DFT results

r2SCAN gives WPt [No. 51] an E_form of -0.24 eV atom⁻¹.

MACE-MPA-0 (machine-learned potential) predicts that InAgOTe [No. 156] (remark: doubtful: it relaxed to a cell whose proportions differ from the given one's by over 8%) has an E_form of -0.49 eV atom⁻¹.

LDA predicts that perovskite Ti₃AlC has an E_form of -0.67 eV atom⁻¹.

PBEsol gives MgGeSi₂P₄ [No. 82] an E_form of -0.15 eV atom⁻¹.

LAK gives AlTaO4 [I41md] (remark: doubtful: it includes the strain energy of another functional's geometry) an E_form of -3.26 eV atom⁻¹.

PBE predicts that LaAuO₂ [No. 166] has an E_form of -2.17 eV atom⁻¹.

r2SCAN predicts that Mo₃ReS₄Se₄ [No. 156] (remark: doubtful: it includes the strain energy of another functional's geometry) has an E_form of -0.68 eV atom⁻¹.

optB88-vdW gives CdZnSSe [No. 156] (remark: doubtful: it includes the strain energy of another functional's geometry) an E_form of -0.70 eV atom⁻¹.

PBEsol predicts that GeSc₂SeTe₃ [No. 44] has an E_form of -0.90 eV atom⁻¹.

SevenNet-0 (machine-learned potential) predicts that a sheet of WTiTe4 has an E_form of -0.46 eV atom⁻¹.

r2SCAN gives Al₃V₃N₈ [No. 174] (remark: doubtful: it includes the strain energy of another functional's geometry) an E_form of -1.09 eV atom⁻¹.

MACE-MPA-0 (machine-learned potential) gives NbMoAl6 [P-6m2] an E_form of -0.23 eV atom⁻¹.

PBE predicts that W₃VS₅Se₃ [No. 156] (remark: doubtful: it includes the strain energy of another functional's geometry) has an E_form of -0.76 eV atom⁻¹.

r2SCAN gives CuAl₃ [No. 12] an E_form of -0.05 eV atom⁻¹.

r2SCAN gives Lu₂GaAlO₆ [No. 8] an E_form of -3.14 eV atom⁻¹.

LDA predicts that MnZrO₃ [No. 161] has an E_form of -2.87 eV atom⁻¹.